{"formula": "RbSrCl3", "sg": "Pnma", "case": "(001) surface, 7.6 Å film", "xc": "r²SCAN", "electron affinity [eV]": 1.68}
{"formula": "monoclinic InAg₄Au", "sg": "C2/m, #12", "case": "(100) surface, 8.7 Å thick layer", "xc": "r²SCAN", "average DOS within approximately ±0.2 eV of the Fermi level [states/eV per atom]": 0.269}
{"formula": "HfN", "case": "(11-20)-cut slab, thickness ≈ 8 Å, Mo substituted for the outermost Hf", "xc": "BEEF-vdW", "work function [eV]": 4.47}
{"formula": "AgIn4", "sg": "I4/m", "case": "(001) surface, 7.3 Å film", "xc": "GGA-PBEsol", "remark": "doubtful: the cell's symmetry or starting geometry may have kept it from a lower structure", "γ_surf [J m-2]": 0.38}
{"formula": "orthorhombic Cu₂SiO₃", "sg": "Cmc2₁, #36", "case": "(110) surface, 14.0 Å thick layer", "xc": "DFT-LDA", "remark": "doubtful: it includes the strain energy of another functional's geometry", "γ_surf [J m-2]": 0.71}
{"formula": "In₄Se₃S", "case": "substitutional gallium on the indium site (site 1 of 4) in a sheet, 12.5% Ga doping", "xc": "GGA-PBEsol", "electron affinity [eV]": 4.40}
{"formula": "cubic Cr", "sg": "Im-3m, #229", "case": "substitutional antimony, 1 in every 32 substituted", "xc": "PBEsol+DMFT", "maximum PM-phase persistent d-shell moment [μ_B]": 0.148, "maximum short-time (τ = 0) d-shell moment [μ_B]": 1.957}
{"formula": "Ru3CoAl4", "sg": "I4/mmm", "case": "(100) surface, 4.2 Å film", "xc": "r²SCAN", "γ_surf [J m-2]": 2.40}
{"formula": "monoclinic HgZnCu₄Ge₂S₂Se₆", "sg": "Cm, #8", "xc": "LC-ωPBE", "calculated band gap [eV]": 5.47}
{"formula": "cubic Rh₆Sc₂B", "sg": "Fm-3m, #225", "case": "neutral vacant scandium site, 36 atoms/cell", "xc": "GGA-PBEsol", "average DOS within approximately ±0.4 eV of the Fermi level [states/eV per atom]": 0.801}
{"formula": "trigonal Co₂RhLa₆", "sg": "P-31m, #162", "case": "(11-20) surface, 13.9 Å thick layer", "xc": "r2SCAN+rVV10", "work function [eV]": 2.67}
{"formula": "tetragonal Al₄Mn", "sg": "I4/m, #87", "case": "(110) surface, 4.4 Å thick layer", "xc": "WC", "magnetization M [μ_B/atom]": 0.50}
{"formula": "rhombohedral NiRuWSi₃", "sg": "R3m, #160", "case": "(11-20) surface, 5.8 Å thick layer", "xc": "BEEF-vdW", "average DOS within approximately ±0.2 eV of the Fermi level [states/eV per atom]": 0.720}
{"formula": "RbKAgAs", "sg": "P21/m", "xc": "vdW-DF", "calculated band gap [eV]": 1.34}
{"formula": "4H-SiC", "case": "substitutional beryllium on the silicon site (site 1 of 2), 1 in every 36 substituted", "xc": "r²SCAN", "calculated largest gap near EF [eV]": 2.405, "calculated gap between the highest occupied and lowest unoccupied levels [eV]": 0.000, "observed": "undoped SiC (4H, P63mc): band gap = 3.2 eV (298 K)"}
{"formula": "tetragonal CrMo₃", "sg": "P4/mmm, #123", "case": "(110) surface, 6.5 Å thick layer", "xc": "r²SCAN", "γ_surf [J m-2]": 3.09}
{"formula": "tetragonal AlNi₂Nb", "sg": "P4/mmm, #123", "xc": "r2SCAN+rVV10", "average DOS within approximately ±0.2 eV of the Fermi level [states/eV per atom]": 0.668, "⟨vF⟩ [10⁵ m/s]": 4.326}
{"formula": "monoclinic MgO₈Cl₂", "sg": "P2₁/c, #14", "case": "substitutional sulfur on the chlorine site, 1 in every 8 substituted", "xc": "GGA-PBEsol", "cell spin magnetic moment [μ_B]": 1, "maximum site-projected spin moment [μ_B]": 0.386}
{"formula": "Au8InSn2", "sg": "C2/m", "case": "(100) surface, 22.1 Å film", "xc": "HSE", "calculated band gap [eV]": 0.00}
{"formula": "monoclinic SnAg₂BaS₂Se₂", "sg": "C2, #5", "case": "(100) surface, 8.2 Å thick layer", "xc": "GGA-PBEsol", "electron affinity [eV]": 4.03}
{"formula": "trigonal Zr₃Sc₂N₄", "sg": "P-3m1, #164", "case": "(10-10) surface, 5.6 Å thick layer", "xc": "HSE", "average DOS within approximately ±0.2 eV of the Fermi level [states/eV per atom]": 0.334}
{"formula": "rhombohedral Y₈SiTe₃Se₃", "sg": "R-3m, #166", "case": "neutral selenium-on-tellurium antisite defect, 30 atoms/cell", "xc": "rev-vdW-DF2", "average DOS within approximately ±0.4 eV of the Fermi level [states/eV per atom]": 0.472}
{"formula": "WMoS2Te2", "sg": "Pm", "case": "sheet, 2 layers", "xc": "r2SCAN+rVV10", "calculated direct gap Eg,dir [eV]": 1.147}
{"formula": "triclinic RuTi₃Sc₂Li₂O₁₂", "sg": "P1, #1", "xc": "HSE", "maximum site-projected spin moment [μ_B]": 1.554}
{"formula": "tetragonal Al₅ScN₆", "sg": "P-4m2, #115", "case": "neutral vacant nitrogen site (site 2 of 3), 48 atoms/cell", "xc": "DD-RSH-CAM", "calculated largest gap near EF [eV]": 2.475, "calculated gap between the highest occupied and lowest unoccupied levels [eV]": 0.000}
{"formula": "Bi4Ta2O11", "sg": "P-1", "case": "S substituting for O (site 4 of 11), 1 in 22", "xc": "BLYP", "remark": "doubtful: it includes the strain energy of another functional's geometry", "substitution energy [eV]": 2.93}
{"formula": "monoclinic Zn₂Mg₂S₃Te", "sg": "Cm, #8", "xc": "r2SCAN+rVV10", "effective mass of electrons [m0]": 0.22}
{"formula": "TlSe-type GaInSe₂", "case": "substitutional mercury on the gallium site, 1 in every 8 substituted", "xc": "WC", "remark": "doubtful: it includes the strain energy of another functional's geometry", "substitution energy [eV]": 1.33}
{"formula": "RuCoCu2Al4", "sg": "P4mm", "case": "Cd substituting for Al (next to 6 Al, 4 Co and 4 Cu), 1 in 16", "xc": "r²SCAN", "average DOS within approximately ±0.4 eV of the Fermi level [states/eV per atom]": 0.306, "spin polarization near the Fermi level [%]": -4.14, "cell spin magnetic moment [μ_B]": 1.735, "maximum site-projected spin moment [μ_B]": 0.670}
{"formula": "tetragonal GaInS₂", "sg": "I4/mcm, #140", "case": "substitutional cadmium on the gallium site, 1 in every 8 substituted", "xc": "GGA-PBEsol", "average DOS within approximately ±0.4 eV of the Fermi level [states/eV per atom]": 0.189}
{"formula": "tetragonal Co₃Ru₃WTi", "sg": "P-4m2, #115", "case": "substitutional zirconium on the titanium site, 1 in every 4 substituted", "xc": "r²SCAN", "lattice constant a [angstrom]": 3.721, "lattice constant c [angstrom]": 7.423, "average bond length at the dopant site (12 nearest neighbors) [angstrom]": 2.719, "ΔV_atom/V_atom [%]": 1.310}
{"formula": "monoclinic Al₂₇Ir₈Ta", "sg": "C2/m, #12", "case": "pair arrangement: intermediate", "xc": "PET-MAD-S 1.6 (machine-learned potential)", "binding energy Eb of the defect pair (negative for attraction) [eV]": 0.073}